Simulation summary

According to r2SCAN, an O atom (bonded to 1 Ga and 2 Zn; 3.79 Å from the defect) at interstitial H (charge +1; as a hydroxyl; nearest metals Zn at 2.4 Å, In at 2.5 Å, Zn at 2.8 Å, Zn at 2.9 Å and Ga at 3.2 Å) in low-density a-InGaZnO₄ (ρ = 4.75 g/cm³) (remark: such values missed their lab check; a learned potential made the glass; includes a lasting rearrangement of the glass; the sign means little, as η is near 1) has a ¹⁷O quadrupole coupling C_Q (eQV_zz/h) of 3.87 MHz and an EFG asymmetry parameter η of 0.96.